Calculations on Ag$_5$Cu$_2$ [I4/mmm] with r2SCAN+SOC yield a density of states within about 0.2 eV of the Fermi level of 0.266 states/eV per atom. With HSE06, we obtain for a Te-for-Se substitution in TiSn$_3$S$_6$Se$_2$ [C2] (1 out of 4) a computed widest gap near the Fermi level of 0.733 eV and a computed gap between filled and empty levels of 0.733 eV.